According to r²SCAN+rVV10//rev-vdW-DF2, Al(N(CH<sub>3</sub>)<sub>2</sub>)(C<sub>2</sub>H<sub>5</sub>)* → Al(C<sub>2</sub>H<sub>5</sub>)* + N(CH<sub>3</sub>)<sub>2</sub>* on the Al-terminated Al<sub>3</sub>Ti(110) surface (remark: this method puts whole depositions too far uphill) has a reaction energy at infinite separation of the adsorbed species of 0.26 eV.
At the r²SCAN+rVV10 level, a surface Si atom (bonded to 3 O, and to N of the adsorbate; 1.0 Å below the adsorbate-free surface's top heavy atom) beside reacted NH (turned into H2NO (with OH from the slab, on Si)) on hydroxylated α-quartz SiO<sub>2</sub>(0001) (9.7 geminal OH/nm²) (at a coverage of 0.70/nm²) (remark: other products may be lower) shows a d<sub>min</sub>(Si–O) of 1.62 Å, a longest Si–O bond of 1.63 Å and a bond length between surface Si and adsorbate N of 1.70 Å.
At the CCSD(T)//ωB97X-D3(BJ) level, the gas-phase dissociative electron attachment e⁻ + YCl2I → YCl2 + I⁻ (remark: not checked against measurements) shows a thermodynamic threshold energy at 0 K of 0.88 eV.
According to transition-state theory on r²SCAN+rVV10, one CO2 molecule in amorphous carbon hydrogenated to 36 at.% H (model composition C<sub>96</sub>H<sub>54</sub>) (bottleneck site of one cell, centred 2.03 Å from the nearest atom of the original gas-free glass, encircled by 24 C ring atoms, nearest contact oxygen to hydrogen at 1.91 Å) (remark: not checked against measurements; the glass is a bond-switching model; may hold only below about 10^4 Pa; for the intact gas, which may also react with the glass; uncertain by an order of magnitude or more; a real film may be far more permeable) has a decimal logarithm of the permeability P (mol m⁻¹ s⁻¹ Pa⁻¹) of that simulation cell in the dilute-gas limit at 25 °C of -31.0.
At the HSE06 (relaxed in HSE06) level, interstitial O<sub>2</sub> in an amorphous In–Ga–Zn oxide with atomic ratio In:Ga:Zn = 2:1:3 (at a site beside a void where it rests at charge 0 as a triplet O2 molecule, with O bonded to Zn at 2.32 Å, and O bonded to Zn at 2.35 Å) (remark: a learned potential made the glass; not checked against measurements, and a related check on crystals missed; one site in one model) shows an E<sub>c</sub> − ε(−/2−) of 0.91 eV.
According to r²SCAN with HSE06 band edges, Na<sub>Y</sub> in rhombohedral YOF (No. 166) (remark: a further charge may be stable) has a most positive stable charge of 0.00 e and a lowest value of q among the stable charge states of -2 e.
At the r²SCAN-D4//ωB97X-D3(BJ) level, the reactant complex of the gas-phase reaction HN(CH3)2 + SiF(OSiH3)3 → HF + Si(OSiH3)3(N(CH3)2) (singlet; second reactant: a molecular model of a fluoride; surface modeled: silica) (remark: not checked against measurements) shows an enthalpy relative to the separated reactants at 298 K of -34.9 kJ/mol.
According to scalar-relativistic r²SCAN, a single gas-phase pair of neutral Ni and Se atoms (lowest unrestricted SCF solution located) has an expectation value of the total spin-squared operator S² at r = 1.2 Å of 2.01, an expectation value of the total spin-squared operator S² at r = 1.3 Å of 2.01, an expectation value of the total spin-squared operator S² at r = 1.4 Å of 2.01, an expectation value of the total spin-squared operator S² at r = 1.5 Å of 2.01, an expectation value of the total spin-squared operator S² at r = 1.6 Å of 2.01 and an expectation value of the total spin-squared operator S² at r = 1.8 Å of 2.01.
According to r²SCAN, N on O's site in amorphous In-Zn oxide (In:Zn = 5:1) (at an O site originally bonded to Zn at 1.90 Å, In at 2.09 Å, In at 2.22 Å, Fermi level at the conduction band minimum, against ½N2 and ½O2) (remark: a learned potential made the glass; not checked against measurements, and a related check on crystals missed; a single hole may be bound too weakly; one site in one model) has an energy required to form the defect in charge state 0 of 4.43 eV.
At the rev-vdW-DF2 level, CH<sub>3</sub>CH(CH<sub>3</sub>)NCHCNC(CH<sub>2</sub>)CH<sub>3</sub>_ads on nickel (111) shows a d<sub>min</sub>(C–Ni), adsorbate C to surface Ni of 1.87 Å, a d<sub>min</sub>(N–Ni), adsorbate N to surface Ni of 1.91 Å, a longest C–C bond in the adsorbed species of 1.53 Å and a largest C-N bond length inside the adsorbate of 1.50 Å.
According to GGA-PBEsol, the clean Ta-terminated θ-TaN(0001) surface with an adsorbed Sn_2 cluster (lowest-energy structure found, unreacted with the surface) (remark: the same calculation in r2SCAN+rVV10 missed its lab check; the program warned about an electronic state) has a cohesive energy per atom of the adsorbed cluster, including its bonding to the surface, vs. free atoms (positive = bound) of 4.96 eV.
At the ωB97M-V/SMD//B3LYP-D4 level, the first transition state in the aqueous oxidation of the In-P bond of InCl2(H2O)-PH2 (a cluster model of InP) by H2O2 (3 further explicit waters, etchant at 1 mol/L, multistep oxidation; at this point: H transfer) shows a Wiberg bond index (WBI) for the In-P bond to the departing group of 0.73, a net atomic charge of the indium centre from intrinsic atomic orbitals of 1.15 e and an IAO partial charge of the leaving phosphorus atom of 0.02 e.
At the r²SCAN level, Mg<sub>Ag</sub> in Ag (remark: the same calculation in PBEsol missed its lab check) shows a relaxation volume ΔV<sub>rel</sub> of 0.6 Å^3, a slope of the defect formation energy versus biaxial strain in the (111) plane (tensile positive) of -4 meV/% and a dE_f/dε (uniaxial stress ∥ [100], tensile ε > 0) of -1 meV/%.
According to HSE06 on r²SCAN geometries, an O atom (bonded to 2 In, 1 Ga and 1 Zn at 1.85 to 2.29 Å) in non-crystalline InGaZnO<sub>4</sub> formed by cooling at 3 kelvin per picosecond (sample 2, generated by quenching, no defect introduced) (remark: such values missed their lab check; a learned potential made the glass) has a ¹⁷O C_Q of 4.62 MHz.
At the LAK on r²SCAN geometries level, a Ga atom (neighbours O at 1.78, 1.84, 1.85 and 1.87 Å; nearest metal Zn at 2.70 Å; 2.51 Å from the defect) at interstitial H (charge 0; as H on metal; nearest metals Zn at 1.8 Å, Zn at 2.3 Å, Zn at 2.3 Å, Ga at 2.3 Å and Ga at 2.5 Å) in amorphous phase of In-Ga-Zn-O with 4:1:1 cation stoichiometry (remark: a learned potential made the glass; the structure isn't a minimum in HSE06; this form is never the stable one in HSE06) shows a local s spin magnetization inside the PAW sphere of -0.003 electrons, an α minus β p-electron population in the atom's PAW sphere of -0.005 electrons and a d contribution to the atomic spin moment inside the PAW sphere of -0.001 electrons.
According to HSE06, interstitial H near the interface of SiO2 on the polar faces of 4H-SiC (4.6 Å into the 4H-SiC from interface 1, the Si face, (0001), of 4H-SiC against SiO2, bonded to 1 C + 1 Si at charge +1, bonded to 3 Si at charge -1) (remark: one site in one model; its depth differs with its charge) has a spin-only total magnetic moment of the supercell, charge state -1 of 0.00 Bohr magnetons, a distance from the H atom to its nearest bonded neighbor, Si, in the -1 charge state of 1.72 Å and an IAO partial charge on H (charge state -1) of -0.31 e.
According to r²SCAN + SOC + Boltzmann transport with a constant mean free path, Al2 Pt3 Sr1 (No. 191) (r2SCAN lattice parameters and atomic positions) (remark: not checked against measurements) has a three-axis-averaged transverse orbital Δρ/ρ(0) at Bℓ = 100 T nm (ℓ the mean free path) of 2.3 %, a three-axis-averaged transverse orbital Δρ/ρ(0) at Bℓ = 1000 T nm (ℓ the mean free path) of 51 %, a three-axis-averaged longitudinal orbital magnetoresistance at Bλ = 100 T·nm of 1.1 % and a three-axis-averaged longitudinal orbital magnetoresistance at Bλ = 1000 T·nm of 22 %.
At the r²SCAN on r²SCAN+rVV10 geometries level, a C atom (bonded to 3 H and Al, and to Cu of the surface) of intact adsorbed AlMe3 on clean (111) surface of copper (at a coverage of 1.14/nm²) shows a Bader charge on C in the ground state of -0.65 e, a q<sub>Bader</sub>(C) with the core hole (hole charge included) of -1.32 e and an adsorbate Bader electron gain in the core-hole state (overstates charge transfer) of 0.56.
At the r²SCAN+rVV10 level, a vacuum-separated HfO<sub>2</sub> (011) slab containing 8 cation planes and constructed from the non-centrosymmetric orthorhombic structure (space group Pca2_1) (c-axis polarization, 3 H<sub>2</sub>O added to each side of the slab, in-plane cell area 37 Å²) (remark: not checked against measurements; includes the effect of the field from its faces' net charge) shows a surface excess energy per unit area relative to the parent crystal and gaseous H<sub>2</sub>O at 0 K, averaged over both sides of 0.080 J/m2 and a total energy referenced to the bulk monoclinic (P21/c) crystal and isolated H<sub>2</sub>O molecules at T = 0 K of 67.9 meV per cation.
At the r²SCAN+rVV10 level, Mo(C<sub>6</sub>H<sub>6</sub>)<sub>2</sub> on the Si(100)-(2×1):Cl surface, one Cl on every dimer atom (adsorbed without dissociation, 0.85/nm²) (remark: the gap nearly closes, so it's sensitive to the cell and method) shows a surface preparation energy (distortion to the adsorption geometry) of 0.04 eV, an adsorbate deformation energy of 0.00 eV, an interaction energy between the deformed adsorbate and the deformed surface of -0.95 eV and a change in nonlocal dispersion energy on adsorption of -0.43 eV.
At the ωB97M-V/SMD//B3LYP-D4 level, the aqueous Si(GeH<sub>3</sub>)(OH)<sub>2</sub>-GeH<sub>3</sub> + HF reaction (Si–Ge cleavage, SiGe cluster model) (extra explicit waters: 3, etchant: 1 M, mechanism: associative) (remark: this method missed its lab check; the vibrations don't confirm a saddle) shows a free energy of the second transition state (Si–Ge bond breaking) relative to the isolated reactants at 25 °C of 52.2 kJ/mol.
At the r²SCAN+rVV10 level, a free-standing Hf<sub>0.5</sub>Zr<sub>0.5</sub>O<sub>2</sub> slab (parent phase: tetragonal P42/nmc, orientation: (101), cation layers: 5) (orientation given in the axes of a 3.6 × 3.6 × 5.2 Å cell, Hf planes alternating with Zr planes, 5 H<sub>2</sub>O per surface, in-plane cell area 45 Å²) (remark: not checked against measurements; some molecules are loosely bound and turn easily; sensitive to the arrangement of H) shows an absolute vacuum-level difference between the two surfaces of 0.89 eV and an IP − IP_bare (each from the bulk valence band edge and averaged over both faces) of -1.82 eV.
According to r²SCAN, a single interstitial Ag atom in a-As<sub>2</sub>Se<sub>3</sub> (0 charge state, average over supercells) (remark: a learned potential made the glass; charge or spin leaves the guest in some cells) has a Bader net charge q<sub>B</sub> of Ag at the top of the migration barrier of 0.32 e, a net spin moment at the transition state of migration of 1 Bohr magnetons, a d<sub>NN</sub>(Ag) at the migration transition state of 2.54 Å and a strain energy of the amorphous host at the migration saddle point of 1.20 eV.
According to HSE06, S on O's site in alpha-Al2O3 (R-3c) (net spin 0 μB at charge +4 and 1 μB at charge +3) (remark: it has rearranged away from the named sites; one charge is never the lowest (negative U); an unsure charge correction; such values missed their lab check) has a lattice relaxation energy in charge state +4, starting from the relaxed structure of charge state +3 of 2.76 eV, an electron–phonon coupling strength (Huang–Rhys factor) in charge state +4, from the geometry of charge state +3 of 44, an effective phonon energy at charge +4, +4/+3 configuration coordinate of 58 meV, a lattice relaxation energy in charge state +3, starting from the relaxed structure of charge state +4 of 2.26 eV, an electron–phonon coupling strength (Huang–Rhys factor) in charge state +3, from the geometry of charge state +4 of 49 and an effective phonon energy at charge +3, +4/+3 configuration coordinate of 42 meV.